Crystal, Case, Method, Remark, "Domain-wall motion barrier without the defect, for the same wall area [eV]"
paired La_Hf and V_O at the 180° DW on (010) in o-Hf0.5Zr0.5O2 (Pca2_1), "one defect pair of net charge +1 per 53 Å² of wall, located at (0, 0, 0) and (-0.25, -0.25, -0.25) of the non-polar parent cell, 3-coordinate oxygen site, cation species alternating plane by plane along c, tetragonal pattern conserved, polar layers in registry, oxygen remaining in its tetrahedral cation cage during wall motion", r2SCAN on r2SCAN+rVV10 geometries, not checked against measurements, 0.158
Zr in place of Nb at the 180° domain wall on (11-20) in R3c LiNbO3, "the Y wall, charge -1, defect at (0, 0, 0) of the non-polar parent's rhombohedral cell, one defect per 82 Å² of wall", r2SCAN on r2SCAN+rVV10 geometries, not checked against measurements, 0.214
substitutional La_Hf defect at the (010) 180° domain wall of Pca2_1 HfO2, "same tetragonal distortion in both domains, no polar-layer offset, q = -1, defect at nonpolar parent coordinates (0, 0, 0), 106 Å² of DW per defect, DW motion without O leaving its cation tetrahedron", LDA on r2SCAN+rVV10 geometries, not checked against measurements, 0.377
substitutional F on the N site at the 180° domain wall lying in the (10-10) plane of wurtzite GaN, "IDB*-type inversion domain wall (zigzag), defect in the +2 charge state, areal defect density 1/99 Å⁻², flat-wall migration", PBEsol on r2SCAN+rVV10 geometries, not checked against measurements, 3.305
substitutional Ti on the Al site at the 180° domain wall lying in the (21-30) plane of wurtzite AlN, "IDB*, kink density 1 per 2.5 cells, wall displacement via kink migration, charge +1, wall coverage one defect per 82 Å²", r2SCAN+rVV10, not checked against measurements, 1.025
Al_Hf–V_O complex at the head-to-tail 90° (011) domain wall in orthorhombic Pca21 Hf0.5Zr0.5O2, "a twin that exchanges b and c, by the operation (a,c,b), cations ordered in planes that alternate along a, charge +1, defect at (0, 0, 0) and (0.25, -0.25, -0.25) of the non-polar parent's cell, 3-fold O site, one defect per 75 Å² of wall, wall moving with oxygen staying in its cation tetrahedron", LDA on r2SCAN+rVV10 geometries, not checked against measurements, 0.088
a vacancy of N at the 180° domain wall on (11-20) in wurtzite AlN, "the armchair inversion boundary, charge +1, one defect per 107 Å² of wall, wall moving held flat", PBEsol on r2SCAN+rVV10 geometries, not checked against measurements, 1.873
Sc_Ga–O_N complex at the 180° domain wall lying in the (10-10) plane of wurtzite GaN, "zigzag inversion domain wall IDB*, charge +1, defect on sites (0.333, 0.667, 0) and (0.333, 0.667, -0.5) of the non-polar prototype cell, one defect in every 99 Å² of wall plane, wall held planar throughout its motion", LDA on r2SCAN+rVV10 geometries, not checked against measurements, 3.459
proton sitting on O at the 180° domain wall parallel to (100) in the polar orthorhombic Pca2₁ phase of Hf0.5Zr0.5O2, "with the tetragonal pattern reversed and the polar layers in register, cations ordered in planes that alternate along c, charge +1, defect at (0.25, 0.25, 0.25) of the non-polar parent's cell, 4-fold O site, one defect per 51 Å² of wall, wall moving with oxygen crossing the cation plane", r2SCAN on r2SCAN+rVV10 geometries, not checked against measurements, 0.105
a vacancy of O at the 180° domain wall on (010) in polar orthorhombic (Pca21) HfO2, "with the tetragonal pattern reversed and the polar layers in register, which is locally Pbca, charge +2, defect at (0.25, 0.75, 0.25) of the non-polar parent's cell, 3-fold O site, one defect per 53 Å² of wall, wall moving with oxygen crossing the cation plane", r2SCAN+rVV10, not checked against measurements, 0.826
substitutional Y_Hf defect at the (100) 180° domain wall of Pca2_1 HfO2, "with the tetragonal pattern reversed and the polar layers in register, charge -1, defect at (0, 0, 0) of the non-polar parent's cell, one defect per 51 Å² of wall, wall moving with oxygen crossing the cation plane", r2SCAN on r2SCAN+rVV10 geometries, not checked against measurements, 0.090
substitutional Sr_Hf defect at the (010) 180° domain wall of Pca2_1 Hf0.5Zr0.5O2, "tetragonal pattern preserved, polar layers aligned, layered cation ordering alternating along c, charge state -2, defect at (0, 0, 0) in the nonpolar parent cell, one defect per 53 Å² of wall area, wall motion with O remaining inside its cation tetrahedron", PBEsol on r2SCAN+rVV10 geometries, not checked against measurements, 0.127
Y in place of Hf at the 180° domain wall on (010) in polar orthorhombic (Pca21) Hf0.5Zr0.5O2, "with the tetragonal pattern kept and the polar layers in register, cations ordered in planes that alternate along c, at +1% biaxial strain across the polar axis, charge -1, defect at (0, 0, 0) of the non-polar parent's cell, one defect per 53 Å² of wall, wall moving with oxygen staying in its cation tetrahedron", r2SCAN on r2SCAN+rVV10 geometries, not checked against measurements, 0.203
N in place of O at the 180° domain wall on (010) in polar orthorhombic (Pca21) HfO2, "with the tetragonal pattern reversed and the polar layers in register, which is locally Pbca, charge -1, defect at (0.25, 0.75, 0.25) of the non-polar parent's cell, 3-fold O site, one defect per 53 Å² of wall, wall moving with oxygen staying in its cation tetrahedron", r2SCAN+rVV10, not checked against measurements, 2.124
substitutional N_O defect at the (110) 180° domain wall of Pca2_1 Hf0.5Zr0.5O2, "with the tetragonal pattern reversed and the polar layers in register, cations ordered in planes that alternate along c, charge -1, defect at (0.25, 0.75, 0.25) of the non-polar parent's cell, 3-fold O site, one defect per 74 Å² of wall, wall moving with oxygen crossing the cation plane", LDA on r2SCAN+rVV10 geometries, not checked against measurements; depends on the cell's width, 0.257
paired Y_Zr and V_O at the 180° DW on (010) in o-ZrO2 (Pca2_1), "no sign change of the tetragonal X_2⁻ mode, polar layers in register, net charge +1, defect at fractional positions (0, 0, 0) and (0.25, -0.25, -0.25) of the nonpolar parent, O site with CN = 3, wall area 54 Å² per defect, wall migration by the shift-inside path (O stays in its cation tetrahedron)", LDA on r2SCAN+rVV10 geometries, not checked against measurements, 0.174